stibnite Sb2S3 (Pnma), Si on S's site, on the 4c site with 3 Sb neighbours at a mean 2.75 Å by DD-RSH-CAM => nearest-neighbour distance dNN of Si (neighbour: S), charge +4 2.14 Å, Δr(Si) from the lattice site, q = +4 2.36 Å, nearest-neighbour distance dNN of Si (neighbour: S), charge 0 2.25 Å, Δr(Si) from the lattice site, q = 0 0.67 Å, nearest-neighbour distance dNN of Si (neighbour: Sb), charge -2 2.64 Å, Δr(Si) from the lattice site, q = -2 0.25 Å
AlN (P63mc, no. 186), Mg_i at a pure-edge threading dislocation with b = 1/3⟨11-20⟩, Burgers vector 1/3⟨11-20⟩, line along [0001], glide plane (1-100), core structure: 4 ring, one defect per 10.0 Å of line by r²SCAN (remark: this method missed its lab check in Si; the clean core has a lower form, which was corrected for; the core shifts or is rebuilt, so it depends on the defects' spacing) => segregation energy to the dislocation with EF at VBM + 0.56 eV, sign chosen so that positive means attraction 3.36 eV, segregation energy to the dislocation with EF at VBM + 3.09 eV, sign chosen so that positive means attraction 6.87 eV